{"formula": "V_Si-3H complex near the Si3N4/Si(001) interface", "case": "1.2 Å into the Si from interface 1", "xc": "hybrid DFT (HSE06)", "remark": "one site in one model; includes a wider rearrangement of the stack; the carrier is trapped on other atoms nearby; not checked against measurements", "ΔE_pass (molecular H2 reference, EF at Si midgap, negative if exothermic) [eV]": -1.44}
{"formula": "amorphous In-Ga-Zn oxide (In:Ga:Zn = 1:3:2)", "case": "Ga atom (with a share of the trapped electrons; neighbours O at 1.86, 1.90, 1.91 and 2.10 Å; nearest metal In at 2.74 Å; 1.76 Å from the defect) at an O vacancy (charge 0; the missing O was bonded to 1 In and 2 Ga; nearest metals Ga at 1.8 Å, In at 1.8 Å, Ga at 2.8 Å, Ga at 3.3 Å and Zn at 3.3 Å)", "xc": "r²SCAN ΔSCF", "remark": "not checked against measurements; a learned potential made the glass", "Ga 2p core-level binding energy shift relative to the Ga average in the defect-free film [eV]": -0.62}
{"formula": "the reaction N2H4* → 2 NH2* on Rh(211) precovered with 9.4 NH per nm²", "case": "1.07 nm² cell", "xc": "rev-vdW-DF2", "remark": "this method missed its lab check on clean surfaces' barriers; the barrier may be too high, as the path starts above the reactants' lowest state; the layer rearranges into a higher form than its reference, and a lower one may exist", "forward barrier Ea,fwd, referenced to the adsorbed reactant [eV]": 0.86, "activation energy of the reverse reaction from the separately adsorbed products [eV]": 2.26, "TS energy shift, covered minus clean surface, gas-referenced [eV]": 1.56}
{"formula": "OH-covered monoclinic HfO2(-111) (2.3 terminal OH nm⁻², 2.3 bridging OH nm⁻²)", "case": "band of the O-H stretch of hydrogen-bonded OH bonded to two Hf (the 3rd highest in wavenumber of 3 such; one mode per cell) at the reacting site after the step O-H* + TiCl4 → O-TiCl3* + HCl, 1.3 nm² cell", "xc": "rev-vdW-DF2", "remark": "such values missed their lab check in r2SCAN+rVV10; the product may have lower forms", "harmonic wavenumber [cm⁻¹]": 2895}
{"formula": "individual Pt adatom on the (2×1) reconstruction of Si(100) with all dimer atoms singly Cl-terminated", "xc": "rev-vdW-DF2", "remark": "the same calculation in r2SCAN+rVV10 missed its lab check on barriers; the adatom is metastable, as it's lower once it enters or rearranges the surface; it may sink or react before it hops", "hopping barrier along the easiest diffusion direction [eV]": 0.379, "activation energy for surface diffusion by hopping, second-lowest-barrier direction [eV]": 0.954}
{"formula": "otherwise H-terminated Ge(001)-(2×1)", "case": "reaction BCl3(g) → BCl2* + Cl* (dissociative adsorption) at the two atoms of one dimer (bare Ge and bare Ge), 2.56 nm² cell", "xc": "HSE06-D3(BJ)//r²SCAN+rVV10", "remark": "not checked against measurements", "precursor-state adsorption energy before reaction (negative = bound) [eV]": -0.88, "reaction energy relative to the separated reactants [eV]": -1.73}
{"formula": "decomposition of surface-bound C2H5 to surface-bound CH3CH and hydrogen adatom on Ir(100)", "xc": "rev-vdW-DF2", "remark": "this method missed its lab check", "forward barrier Ea,fwd, referenced to the adsorbed reactant [eV]": 0.11}
{"formula": "InGaZnO4 (amorphous)", "case": "reaction In-O + NH3 → In-NH2 + H-O of one molecule with one In-O bond, at one 2.12 Å bond picked for a low transition state, with the attacked In bonded to 6 O, and the leaving O to 1 Zn and 2 In at angles of 116° and 138° to the bond", "xc": "PBE0-D3(BJ) on r²SCAN+rVV10 geometries", "remark": "barely checked against measurements; a learned potential made the glass; other bonds change too; probably about 0.2 eV too low, to judge by coupled cluster on molecules; the search is unsure in glasses with a metal; includes the molecule's move from another atom, where it may react more easily", "Ea (from the molecule's lowest state next to the bond) [eV]": 0.34}
{"formula": "wurtzite gallium(III) nitride", "sg": "P6_3mc", "case": "Ca(Ga)–Sc(Ga) complex, charge 0, spin 1/2, about C1 symmetry, nucleus: N with 3 Ga at 1.96 to 1.99 Å and 1 Ca at 2.25 Å, with the most spin", "xc": "hybrid DFT (HSE06)", "a_iso(¹⁴N) [MHz]": 28.7, "¹⁴N anisotropic hyperfine constant b (A∥ = a + 2b) [MHz]": 36.2, "¹⁴N NQCC [MHz]": 3.97, "asymmetry parameter η": 0.02, "spin density integrated over the atom's Voronoi cell [electrons]": 0.768, "s-orbital spin population in the atom's PAW sphere [electrons]": 0.020}
{"formula": "Si vacancy with added 2 H near the interface of SiO2 on the polar faces of 4H-SiC", "case": "0.7 Å into the 4H-SiC from interface 1, the Si face, (0001), of 4H-SiC against SiO2", "xc": "hybrid DFT (HSE06)", "remark": "one site in one model; this method missed its lab check", "Fermi level above the 4H-SiC VBM at which charge states -1 and -2 have equal formation energy [eV]": 1.85}
{"formula": "Er-doped antipolar orthorhombic Pbca Hf0.5Zr0.5O2 with 6.25% Er on the cation sites and 1.56% charge-compensating O vacancies on the O sites", "case": "clamped to the polar phase's (001) plane at 0% biaxial strain, in its own lowest orientation, one quasi-random Hf15Zr15Er2O63 cell", "xc": "HSE06 on r²SCAN+rVV10 geometries", "remark": "not checked against measurements; 4f levels left out", "computed bandgap energy (counting any defect levels) [eV]": 5.02}
{"formula": "interstitial H near the interface of amorphous Al2O3 on ZnO(11-20)", "case": "4.2 Å into the amorphous Al2O3 from interface 2, bonded to 1 O at charge +1, bonded to 1 Al at charge -1", "xc": "hybrid DFT (HSE06)", "remark": "one site in one model", "total spin moment in charge state -1 [μB]": 0.00, "shortest interatomic distance from the H atom to a bonded neighbour, Al, charge state -1 [Å]": 1.612, "IAO charge on the hydrogen atom (q = -1) [e]": -0.26}
{"formula": "rutile stannic oxide", "case": "N(O)–N(O) complex, charge +2, spin 1, about C1 symmetry, nucleus: O with 3 Sn at 2.06 Å, 3.61 Å from the atom with the most spin", "xc": "PBEsol on HSE06 geometries", "isotropic ¹⁷O hyperfine constant A_iso [MHz]": -6.47, "anisotropic ¹⁷O hyperfine coupling constant b (A∥ = a + 2b) [MHz]": -3.06, "quadrupolar coupling constant χ of oxygen-17 [MHz]": 6.39, "spin density integrated over the atom's Voronoi cell [electrons]": 0.042}
{"formula": "NbI5 on the Si-terminated (10-12) surface of NbSi2 precovered with 5.2 I/nm²", "case": "1.53 nm² cell", "xc": "optB88-vdW//rev-vdW-DF2", "remark": "the same calculation in rev-vdW-DF2 missed its lab check on clean surfaces; it may split as it lands", "adsorption energy, with more negative values meaning stronger binding [eV]": -1.28}
{"formula": "Ga_Ti in a-TiN", "case": "mean over sites", "xc": "RPBE on r²SCAN geometries", "remark": "not checked against measurements; a learned potential made the glass; sites were chosen for an easy hop of the host's atom", "binding energy with an adjacent titanium vacancy, positive when binding is favorable [eV]": 0.18, "vacancy-mediated migration barrier into an adjacent Ti vacancy [eV]": 0.28, "activation energy of the vacancy hop relative to that of Ti itself (difference in barriers minus vacancy binding) [eV]": -1.05}
{"formula": "gas-phase dissociative ionization e⁻ + Si(NH2)(NMe2) → Si(NH2) + NMe2⁺ (rearranged) + 2 e⁻", "xc": "PBE0-D3(BJ)//ωB97X-D3(BJ)", "remark": "not checked against measurements", "minimum energy thermochemically required for the reaction at 0 K [eV]": 9.47}
{"formula": "carbon", "sg": "Fd-3m", "case": "interstitial Na atom at an intrinsic stacking fault (ISF) on (111), charge +1", "xc": "r²SCAN (VASP)", "sodium Bader net charge at the most energetically favourable site within the fault [e]": 0.7, "minimum Na–C separation for the most stable site within the fault [Å]": 1.800, "Bader charge of Na far from the fault [e]": 0.7, "smallest sodium–carbon separation well away from the fault [Å]": 1.733}
{"formula": "zinc-blende boron monophosphide", "sg": "F-43m", "case": "point defect Sb(P), neutral", "xc": "HSE06 (partly with r²SCAN force constants) + T-matrix", "remark": "not checked against measurements", "first (lowest) phonon-scattering resonance frequency, from phase shifts, whether sharp or broad [THz]": 4.6}
{"formula": "amorphous In-Ga-Zn oxide (In:Ga:Zn = 2:3:1)", "case": "Ga atom (bonded to 4 O; 1.98 Å from the defect) at an O vacancy (charge +2; the missing O was bonded to 2 Ga and 1 Zn; nearest metals Ga at 2.0 Å, Zn at 2.1 Å, Zn at 2.7 Å, Ga at 3.2 Å and Ga at 3.2 Å)", "xc": "DFT (r2SCAN)", "remark": "such values missed their lab check; a learned potential made the glass; includes a lasting rearrangement of the glass; the sign means little, as η is near 1", "⁷¹Ga quadrupole coupling constant (C_Q) [MHz]": -17.7, "electric field gradient asymmetry parameter": 0.99}
{"formula": "amorphous In-Ga oxide (In:Ga = 1:5)", "case": "O atom (bonded to 1 In and 2 Ga; 3.02 Å from the defect) at an O vacancy holding one H (charge -1; as H on metal; the missing O was bonded to 1 In and 2 Ga; nearest metals Ga at 1.4 Å, Ga at 1.6 Å, In at 2.4 Å, Ga at 2.9 Å and Ga at 3.4 Å)", "xc": "DFT (r2SCAN)", "remark": "not checked against measurements; a learned potential made the glass; metals trap two of the electrons, and in HSE06 such forms are almost never as stable as charge +1; without the cell's charged background, about 0.2 eV higher per unit of positive charge; with the core hole its sign may differ", "initial-state O 1s binding energy relative to the average for oxygen in the defect-free film [eV]": -0.22, "O 1s BE shift (initial state only, same atom, defective minus pristine) [eV]": -0.20}
{"formula": "H loss from CH2N* to give HCN* and H* on the Al-terminated (001) facet of θ-CuAl2 already covered by 8.2 N adatoms per nm²", "case": "1.46 nm² cell", "xc": "optB88-vdW//rev-vdW-DF2", "remark": "the same calculation in rev-vdW-DF2 missed its lab check on clean surfaces' barriers; the layer has a lower arrangement that the search missed; the surface itself rearranges; the layer rearranges into a higher form than its reference, and a lower one may exist; the search may have missed a lower arrangement of the layer; may include a further rebuilding of the surface", "TS energy shift, covered minus clean surface, gas-referenced [eV]": -0.58}
{"formula": "Sc_S point defect in suspended monolayer 2H-MoS2", "xc": "hybrid DFT (HSE06)", "remark": "such sites, shapes and spins missed their lab check", "minimum Sc–S distance for defect charge +1 [Å]": 2.69, "Bader charge of Sc for the defect in charge state +1 [e]": 1.54, "spin magnetic moment per supercell, charge state 0 [μB]": 1, "minimum Sc–S distance for defect charge 0 [Å]": 2.71, "Bader charge of Sc for the defect in charge state 0 [e]": 1.50, "spin magnetic moment per supercell, charge state -1 [μB]": 0.0}
{"formula": "amorphous In-Ga-Zn oxide (In:Ga:Zn = 1:4:1)", "case": "O atom (bonded to 1 In and 2 Ga at 1.86 to 2.13 Å), defect-free, quenched sample 5", "xc": "DFT (r2SCAN)", "remark": "such values missed their lab check; a learned potential made the glass", "¹⁷O quadrupolar coupling constant C_Q [MHz]": 5.28, "electric field gradient asymmetry parameter": 0.63}
{"formula": "paraguanajuatite (bismuth triselenide)", "case": "point defect C(i)", "xc": "DD-RSH-CAM", "remark": "a lower state may be missing; a further charge may be stable; this method missed its lab check", "max. stable charge state q [e]": 4}
{"formula": "2H-aluminium nitride", "case": "Be(Al)–Y(Al) complex, charge 0, spin 1/2, about C1 symmetry, nucleus: Al with 4 N at 1.85 to 1.92 Å, 1.92 Å from the atom with the most spin", "xc": "hybrid DFT (HSE06)", "e²qQ/h of ²⁷Al [MHz]": -5.80, "asymmetry parameter η": 0.72, "spin density integrated over the atom's Voronoi cell [electrons]": -0.003, "s-orbital spin population in the atom's PAW sphere [electrons]": -0.003, "local p-channel spin population (PAW-sphere projection) [electrons]": -0.005, "d-projected spin magnetization within the atom's PAW sphere [electrons]": 0.003}
{"formula": "amorphous indium gallium oxide with an atomic In:Ga ratio of 1:2", "case": "hydroxyl's O at interstitial H (charge +1)", "xc": "r²SCAN with a full core hole", "remark": "such values missed their lab check; a learned potential made the glass; some sites aren't minima in HSE06; some sites include a lasting rearrangement of the glass", "displacement of the oxygen K-edge absorption threshold energy from the same atom's defect-free value, maximum over 32 sites [eV]": 2.80, "O K-edge NEXAFS onset shift scatter (1σ, N = 32 sites) [eV]": 0.45, "shift of the O K-edge absorption onset relative to the same atom without the defect, mean over the 7 sites bonded to 2 Ga [eV]": 1.83, "chemical shift of the O K-edge NEXAFS onset from the same atom's defect-free value, mean across the 7 sites with 2 In and 1 Ga in the first coordination shell [eV]": 1.82, "chemical shift of the O K-edge NEXAFS onset from the same atom's defect-free value, mean across the 10 sites with 1 In and 1 Ga in the first coordination shell [eV]": 1.69, "chemical shift of the O K-edge NEXAFS onset from the same atom's defect-free value, mean across the 4 sites with 1 In and 2 Ga in the first coordination shell [eV]": 1.76}
{"formula": "hydroxylated anatase TiO2 (001) facet with 4.7 singly coordinated OH groups per nm²", "case": "surface O atom (bonded to Ti, and to Ga of the adsorbate; accepting an H bond from O; 0.1 Å below the adsorbate-free surface's top heavy atom) beside the adsorbed product of the step O-H* + GaMe3 → O-GaMe2* + CH4, coverage 0.78 per nm²", "xc": "r²SCAN+rVV10", "remark": "the real surface's full reconstruction is left out; the product may have lower forms", "oxygen–titanium bond length [Å]": 1.75, "surface–adsorbate O–Ga bond length [Å]": 1.97, "H···A hydrogen-bond length (accepted from O) [Å]": 1.57}
{"formula": "Mo(110), with half a layer of O in threefold hollows (2×1), then modified (added Cl: 7.2 per nm²)", "case": "recoil ejection of Cl from the surface, kick along the outward normal to the Cl atom, which has 3 Cl-Mo bonds to the surface and is outermost, 1.12 nm² cell at 0 K, one trajectory after a recoil of 3.317 eV", "xc": "r²SCAN molecular dynamics", "remark": "the fragment may still share charge with the slab where its flight was stopped", "kinetic energy of Cl along the surface normal at t = 13.99 fs [eV]": 2.72, "kinetic energy of Cl along the surface normal at t = 26.3 fs [eV]": 2.06, "kinetic energy of Cl along the surface normal at t = 43.5 fs [eV]": 1.40, "kinetic energy of Cl along the surface normal at t = 64.5 fs [eV]": 0.95, "kinetic energy of Cl along the surface normal at t = 85.5 fs [eV]": 0.75}
{"formula": "amorphous gallium zinc oxide with an atomic Ga:Zn ratio of 5:1", "case": "O atom (bonded to 2 Ga and 1 Zn; 2.90 Å from the defect) at an O vacancy holding one H (charge +1; as H on metal; the missing O was bonded to 3 Ga; nearest metals Ga at 1.8 Å, Ga at 2.3 Å, Ga at 3.1 Å, Zn at 3.1 Å and Ga at 3.5 Å)", "xc": "HSE06 on r²SCAN geometries", "remark": "such values missed their lab check; a learned potential made the glass", "¹⁷O quadrupolar coupling constant C_Q [MHz]": 5.52}
{"formula": "gas-phase abstraction by OH from the copper aminoalkoxide Cu(dmap)2, yielding Cu(CH3N(CH2)CH2CH(CH3)O)(dmap) and H2O", "case": "dmap: 1-dimethylamino-2-propoxide", "xc": "PW6B95-D3(BJ)//ωB97X-D3(BJ)", "remark": "the same calculation in ωB97M-V missed its lab check on transition metals' reaction enthalpies", "enthalpy of reaction at 298 K [kJ/mol]": -170.9}
{"formula": "the reactant complex of the gas-phase protolysis Al(CH3O)Cl2 + CH3OH → Al(CH3O)2Cl + HCl", "case": "singlet", "xc": "ωB97X-D3(BJ)", "H–Cl distance (bond formed in the reaction) [Å]": 3.53, "MBO of the H–Cl bond that forms in the reaction": 0.00}
{"formula": "2H-tungsten(IV) selenide", "case": "N(Se)–Nb(W) complex, 2H polytype, at the measured lattice, charge -1, Cs symmetry, local vibrational mode: the 2nd highest of 3", "xc": "hybrid DFT (HSE06)", "harmonic wavenumber [cm⁻¹]": 559}